First-principles data

| compound | symmetry | case | theory | remark | result |
|---|---|---|---|---|---|
| the reaction SiBrCl* → SiBr* + Cl* on Si-terminated tetragonal WSi2(112) | - | - | harmonic transition-state theory on RPBE//rev-vdW-DF2 | - | lg(k_fwd/s⁻¹) at 200 °C 9.1; lg(k_fwd/s⁻¹) at 300 °C 9.7; lg(k_fwd/s⁻¹) at 400 °C 10.1; log10(k_rev/s⁻¹) at 300 °C, per site at unit coverages 6.1 |
| Si nitride Si-N bond cleavage by OH⁻ (Si(NHSiH3)2(NH2)-NH2 cluster, aqueous phase) | - | 3 further explicit waters, etchant at 1 mol/L, associative path | r2SCAN-D4/SMD//B3LYP-D4 | this method missed its lab check; in ωB97M-V/SMD it lies below a neighboring minimum, so is no barrier from that side | relative free energy of the second transition structure (H transfer) at 25 °C, with the sum of the isolated reactants set to zero 27.4 kJ mol⁻¹; Gibbs free energy of TS3 (Si-N bond cleavage) relative to the separated reactants at 25 °C 6.1 kJ mol⁻¹ |
| amorphous indium gallium oxide with an atomic In:Ga ratio of 1:1 | - | O atom (neighbours Ga at 1.88 Å (which has 5 O), In at 2.15 Å (5 O), In at 2.16 Å (5 O), In at 2.33 Å (7 O)), defect-free, quenched sample 1 | HSE06 ΔSCF on r2SCAN geometries | not checked against measurements; a learned potential made the glass | O 1s binding energy relative to the average for oxygen in the defect-free film -0.11 eV |
| reaction Ru(PhEt)* → Ru* + PhEt* on Ru(10-11) | - | PhEt: ethylbenzene | harmonic transition-state theory on rev-vdW-DF2 | this method missed its lab check on barriers; close to its periodic image, so may depend on the cell's size; DFT didn't follow the whole path | lg(k_fwd/s⁻¹) at 200 °C 2.3; lg(k_fwd/s⁻¹) at 300 °C 3.9; lg(k_fwd/s⁻¹) at 400 °C 5.1; log10(k_rev/s⁻¹) at 300 °C, per site at unit coverages 0.0 |
| a-TiO2 with a surface OH coverage of 4.1 per nm² | - | reaction Ru(tmm)(CO)3 → Ru(tmm)(CO)2* + CO (Ru(tmm)(CO)3 = tricarbonyl(trimethylenemethane)ruthenium) at a full inhibitor layer of 3-hexyne (bound by hexyne + H* → C6H11*; 2.7 per nm²), less one molecule per cell,, 1.46 nm² cell | HSE06-D3(BJ)//r2SCAN+rVV10 | not checked against measurements; an unconfirmed saddle; one patch of a glass that a learned potential made | ΔETS (vs. separated reactants) 0.97 eV; activation energy Ea referenced to the adsorbed state 1.71 eV; ETS(inhibited) − ETS(uninhibited), each at its best site 0.17 eV |
| amorphous SiO2 with a surface Si-CH3 density of 4.1 nm⁻² | - | C atom (in a molecule with no bond to the surface; bonded to 2 C and Si) of intact adsorbed SiPh(OMe)3, coverage 0.69 per nm² | PBEsol ΔSCF on r2SCAN+rVV10 geometries | its lab check passed, but had no case like this; one small patch, and a learned potential made the glass | C 1s binding energy (referenced to the vacuum level of the adsorbate-free surface, calibrated to one measured line) 288.84 eV |
| fluorosilicate glass (SiOF) with 7% F (modelled as Si36F8O68) | - | reaction Si-O + NH3 → Si-NH2 + H-O of one molecule with one Si-O bond, at one 1.61 Å bond picked for a low transition state, with the attacked Si bonded to 1 F and 3 O, and the leaving O to 2 Si at an angle of 135° to the bond | PBE0-D3(BJ) on r2SCAN+rVV10 geometries | not checked against measurements; the glass is a bond-switching model; other bonds change too | pre-reactive complex energy relative to the separated reactants (free molecule and empty glass) -0.42 eV |
| amorphous indium gallium zinc oxide with an atomic ratio of In:Ga:Zn = 1:3:2 | - | O atom (bonded to 4 Zn; 2.48 Å from the defect) at an O vacancy holding two H (charge +2; as one H on metal and a hydroxyl; the missing O was bonded to 1 In, 1 Ga and 2 Zn; nearest metals Ga at 1.7 Å, Zn at 2.1 Å, Zn at 2.3 Å, In at 2.8 Å and Ga at 3.5 Å) | LAK on r2SCAN geometries | such values missed their lab check; a learned potential made the glass | electric quadrupole coupling constant C_Q of the O-17 nucleus 2.91 MHz |
| amorphous WO3 with 4.1 OH per nm² (a model of tungsten's native oxide) versus amorphous SiO2 with 4.1 OH per nm² | - | initial uptake of (1,3-cyclohexadiene)(p-cymene)ruthenium with no inhibitor, precursor at 10 Pa | transition-state theory on r2SCAN+rVV10 (no better than guessing on published processes) | this method missed its lab check on sticking probabilities; first steps on ideal surfaces, not a film's selectivity; one patch of a glass that a learned potential made; the limits are for a further step that takes 1 s or no time; the slab has a lower form; this approach missed its lab check on selectivity; uptake on SiO2 may be too low; uptake on oxidised W may be too low | log₁₀ of uptake rate on oxidized W over SiO2 (lower limit, 150 °C) -12.5; log₁₀ of uptake rate on oxidized W over SiO2 (lower limit, 250 °C) -9.7; log₁₀ of uptake rate on oxidized W over SiO2 (lower limit, 350 °C) -8.0; upper limit of log10 of the uptake rate on oxidized W over that on SiO2 at 150 °C -1.6; upper limit of log10 of the uptake rate on oxidized W over that on SiO2 at 250 °C 1.6; upper limit of log10 of the uptake rate on oxidized W over that on SiO2 at 350 °C 3.7 |
| Mo | Im-3m | F trapped at a vacancy, F next to 5 Mo, including the vacancy's formation, F taken from F2 gas | RPBE on rescaled r2SCAN geometries | not checked against measurements | solution energy E_sol excluding zero-point energy 1.42 eV; solution energy E_sol with r²SCAN ZPE 1.44 eV |
| perovskite SrTiO3 with 2 In for Ti and 1 O vacancy in 8 formula units | - | lowest arrangement found, stress-free, space group P1, pseudocubic axes a ≤ b ≤ c, single domain at 0 K and fixed strain | r2SCAN+rVV10 with PBEsol's Born charges and ε∞ | this method missed its lab check; the cell is polar, so this may be a frozen ferroelectric's response; omits the quantum motion that keeps real SrTiO3 non-polar | large-signal permittivity along a over ±1 MV/cm 98.9; ΔPa at E = 1 MV/cm (stiffer polarity) 7.46 μC/cm2; energy storage density at 1 MV/cm along the a axis, in the stiffer sense 3.15 J/cm³; a-axis polarisation induced by a field of 1 MV/cm in the more polarisable sense 9.88 μC/cm2; Wst (1 MV/cm, E ∥ a, softer sense) 4.14 J/cm³ |
| (001)-(2×1) surface of Si0.75Ge0.25 strained to silicon (−1.0%), hydrogen-terminated away from the reaction site | - | reaction Si2H6(g) → SiH3* + SiH3* (dissociative adsorption) at the two atoms of one dimer (bare Si and bare Si), 2.36 nm² cell | transition-state theory on rev-vdW-DF2//r2SCAN+rVV10 | r2SCAN+rVV10 missed its lab check on barriers; one random arrangement of the alloy | log10 k_ads→TS (k in s⁻¹) at 800 °C 10.4; log10 k_ads→TS (k in s⁻¹) at 1000 °C 10.8 |
| electron-impact fragmentation of SOBr gas into the cation SO⁺ and the atomic anion Br⁻ | - | - | CCSD(T)//ωB97X-D3(BJ) | not checked against measurements | thermochemical reaction threshold ΔE(0 K) 8.71 eV |
| amorphous indium zinc oxide with an atomic In:Zn ratio of 5:1 | - | O atom (bonded to 4 In; 2.66 Å from the defect) at interstitial H (charge +1; as a hydroxyl; nearest metals In at 2.6 Å, In at 2.7 Å, In at 2.7 Å, In at 2.8 Å and In at 3.0 Å) | LAK on r2SCAN geometries | such values missed their lab check; a learned potential made the glass | electric quadrupole coupling constant C_Q of the O-17 nucleus -2.46 MHz |
| gaseous HfCpF | - | name: (cyclopentadienyl)fluorohafnium | CCSD(T)//ωB97X-D3(BJ) | not checked against measurements | adiabatic ionization potential 6.53 eV; EA_vert 0.67 eV; adiabatic electron affinity EA_ad 0.71 eV; anion vertical detachment energy 0.72 eV |
| OH-terminated amorphous InGaZnO4 (6.9 OH/nm²) | - | reaction O-H* + O-ZnEt* → (O)2Zn* + C2H6 (later ligand exchange; following O-H* + ZnEt2 → O-ZnEt* + C2H6; the grafted Zn is bonded to two O of the surface), 1.16 nm² cell | HSE06-D3(BJ)//r2SCAN+rVV10 | r2SCAN+rVV10 missed its lab check on barriers; a higher saddle may lie on the way; may be largely strain; one patch of a glass that a learned potential made | ΔE‡ 1.78 eV; reverse reaction barrier relative to the adsorbed product state 0.88 eV |